## Bi₂O₁₂PbSi₃Sr₂ (P2₁/m, No. 11)
r2SCAN meta-GGA results
mass density: 6.17 g/cc
crystal binding energy relative to isolated atoms: 5.51 eV/atom

## HfKN₄Ti₂ (P2₁/m, No. 11)
r2SCAN meta-GGA results
mass density: 6.42 g/cc
formation energy ΔE_cp relative to the most competing phases: 60 meV atom⁻¹
crystal binding energy relative to isolated atoms: 6.03 eV/atom
total DOS at the Fermi energy: 0.27 per eV per atom

## Na3B4C32 (P2/m)
r2SCAN meta-GGA results
mass density: 1.82 g/cc
formation energy ΔE_cp relative to the most competing phases: 38 meV atom⁻¹
crystal binding energy relative to isolated atoms: 7.01 eV/atom
total DOS at the Fermi energy: 0.08 per eV per atom

## Cr₆LaLu₃O₂₄ (P-1, No. 2)
r2SCAN meta-GGA results
mass density: 3.62 g/cc
formation energy ΔE_cp relative to the most competing phases: 11 meV atom⁻¹
crystal binding energy relative to isolated atoms: 5.57 eV/atom

## P₆Pt₄Sr (P2₁/c, No. 14)
r2SCAN meta-GGA results
mass density: 9.03 g/cc
formation energy ΔE_cp relative to the most competing phases: 120 meV atom⁻¹
crystal binding energy relative to isolated atoms: 4.89 eV/atom
total DOS at the Fermi energy: 0.16 per eV per atom

## RaHfSe3 (C2/m)
r2SCAN meta-GGA results
mass density: 7.15 g/cc
formation energy ΔE_cp relative to the most competing phases: -16 meV atom⁻¹
crystal binding energy relative to isolated atoms: 4.97 eV/atom

## In₇P₈Tl (F-43m, No. 216)
r2SCAN+rVV10 results
mass density: 5.08 g/cc
formation energy ΔE_cp relative to the most competing phases: 28 meV atom⁻¹
crystal binding energy relative to isolated atoms: 3.36 eV/atom

## Li3Cu4O8 (P-1)
r2SCAN meta-GGA results
mass density: 4.33 g/cc
formation energy ΔE_cp relative to the most competing phases: 103 meV atom⁻¹
crystal binding energy relative to isolated atoms: 3.90 eV/atom
total DOS at the Fermi energy: 0.31 per eV per atom

## Ge₂La₂RhRu (P-4m2, No. 115)
GGA-PBEsol results
mass density: 8.17 g/cc
total DOS at the Fermi energy: 0.52 per eV per atom

## BaB2O4 (Pbcn)
r2SCAN meta-GGA results
mass density: 3.75 g/cc
formation energy ΔE_cp relative to the most competing phases: 9 meV atom⁻¹
crystal binding energy relative to isolated atoms: 6.57 eV/atom
expt.: BaB2O4 (β, R3c): density 3.85 g/cm³ (298 K)

## I₉OsRe₂ (P2₁/m, No. 11)
r2SCAN+rVV10 results
mass density: 6.51 g/cc
formation energy ΔE_cp relative to the most competing phases: 59 meV atom⁻¹
crystal binding energy relative to isolated atoms: 3.13 eV/atom

## CaTe3 (P4/mmm)
r2SCAN+rVV10 results
mass density: 5.44 g/cc
formation energy ΔE_cp relative to the most competing phases: 74 meV atom⁻¹
crystal binding energy relative to isolated atoms: 3.32 eV/atom
total DOS at the Fermi energy: 0.29 per eV per atom

## ordered Hf₀.₅Zr₀.₅Br₄ (P2, No. 3)
r2SCAN meta-GGA results
mass density: 4.35 g/cc
formation energy ΔE_cp relative to the most competing phases: 0 meV atom⁻¹
crystal binding energy relative to isolated atoms: 3.87 eV/atom

## CaHf₈S₂₄Sn₇ (Pm, No. 6)
r2SCAN+rVV10 results
mass density: 5.47 g/cc
formation energy ΔE_cp relative to the most competing phases: 11 meV atom⁻¹
crystal binding energy relative to isolated atoms: 5.23 eV/atom

## AlCoW₈ (Cmmm, No. 65)
r2SCAN meta-GGA results
mass density: 16.91 g/cc
formation energy ΔE_cp relative to the most competing phases: 119 meV atom⁻¹
crystal binding energy relative to isolated atoms: 7.20 eV/atom
total DOS at the Fermi energy: 0.29 per eV per atom

## Na3Cu26 (P21/m)
r2SCAN+rVV10 results
mass density: 7.24 g/cc
formation energy ΔE_cp relative to the most competing phases: 34 meV atom⁻¹
crystal binding energy relative to isolated atoms: 3.79 eV/atom
total DOS at the Fermi energy: 0.29 per eV per atom